GaAl2BP4 [Pm], under biaxial strain of -2% in the (001) plane by MACE-MPA-0 (machine-learned potential) -> strain energy 5.475 meV per atom, average in-plane stress (σ_xx + σ_yy)/2 (tensile > 0) -2.372 GPa
Th2P2SeS [P2_1/m] by LAK -> D(E) averaged from about 0.4 eV below to about 0.4 eV above E_F 0.200 states/eV per atom
Sb2SeTe2, ultrathin sheet, in-plane ε_xx = ε_yy = -0.5% by GLLB-SC (remark: doubtful: the k-points may have missed a band edge, or a crossing of bands) -> calculated VBM–CBM gap 1.50 eV
B2 rubidium bromide by GGA-PBEsol -> calculated VBM–CBM gap 4.04 eV; vs experiment: RbBr (rocksalt, Fm-3m): band gap 7.4 eV